compound; space group; functional; remark; hole mass (harmonic mean over directions) [m_e]
ordered In₀.₂Ga₀.₈Sb; Imm2; DFT (r2SCAN); doubtful: the gap is so narrow that the bands may be inverted; 0.046